compound	space group	case	functional	remark	result
MgZn₅S₅Se	#160	-	HSE	-	calculated max. energy gap near EF 2.716 eV; calculated HOMO-LUMO energy gap ΔEHL 2.716 eV
Pt₃Cu₂	#12	-	r²SCAN	-	average DOS within approximately ±0.4 eV of the Fermi level 0.734 states/eV per atom
PrNiO₂	#123	-	vdW-DF2	-	average DOS within approximately ±0.4 eV of the Fermi level 1.224 states/eV per atom; spin polarisation near the Fermi level 77.75 %; max. atomic spin moment ms 1.950 Bohr magnetons
marcasite-type RuN₂	-	-	HSEsol+SOC	-	average DOS within approximately ±0.2 eV of the Fermi level 0.209 states/eV per atom
B2 PdAl	Pm-3m	Au substituting for Pd, 1 in 16	r²SCAN	-	a 3.059 Å; mean distance between the dopant and its 8 nearest neighbours 2.688 Å; relative variation of the volume per atom 0.713 %
BaIrIn2	Cmcm	-	BEEF-vdW	-	average DOS within approximately ±0.2 eV of the Fermi level 0.523 states/eV per atom
Sc₃GaO	#194	(101̄0) facet, 21.0 Å film	HSEsol	doubtful: it includes the strain energy of another functional's geometry	surface energy γ 1.39 J m-2
elpasolite-type K₂LiFeF₆	-	neutral Liᵢ center, 30-atom cell	r²SCAN	-	net μ_spin per cell 14 Bohr magnetons; max. atomic spin moment ms 4.055 Bohr magnetons